Computed values

Ni2Cu3 (R-3m) by EAM (force field) (remark: without LO-TO splitting) => highest optical phonon frequency at Γ 287 cm⁻¹
Fr6Se2IBr (P-6m2), under biaxial strain of +2% in the (0001) plane by DFT (PBEsol) (remark: without LO-TO splitting) => highest optical phonon frequency at Γ 138 cm⁻¹
BSi2As (I-42d), +1% biaxial strain in the (100) plane by r2SCAN meta-GGA (remark: without LO-TO splitting) => highest optical phonon frequency at Γ 741 cm⁻¹
ZnSnSe (P3m1) by r2SCAN meta-GGA (remark: without LO-TO splitting) => highest optical phonon frequency at Γ 156 cm⁻¹
YScGa2N4 (P4mm) by AM05 (remark: without LO-TO splitting) => highest optical phonon frequency at Γ 770 cm⁻¹
Cu3AsTe4 (P-43m), at 0.5 GPa by DFT-LDA (remark: without LO-TO splitting) => highest optical phonon frequency at Γ 213 cm⁻¹
ZrSn2S2Se4 (C2/m), at p = 0.5 GPa by rVV10 (remark: without LO-TO splitting) => highest optical phonon frequency at Γ 282 cm⁻¹
Ag2SCl6 (C2/m) by HSE06 hybrid DFT (remark: without LO-TO splitting) => highest optical phonon frequency at Γ 306 cm⁻¹
CsCuI2 (P4/nmm) by PET-MAD-S 1.6 (machine-learned potential) (remark: without LO-TO splitting) => highest optical phonon frequency at Γ 156 cm⁻¹
Cs3AuBr2 (I4/mmm), in the Cs3AuI2 lattice by HSE06 hybrid DFT (remark: without LO-TO splitting) => highest optical phonon frequency at Γ 63 cm⁻¹
Sn2SiGe2 (R3m) by GFN1-xTB (tight binding) (remark: without LO-TO splitting) => highest optical phonon frequency at Γ 354 cm⁻¹
Li2LuYSe4 (P2/m) by r2SCAN meta-GGA (remark: without LO-TO splitting) => highest optical phonon frequency at Γ 266 cm⁻¹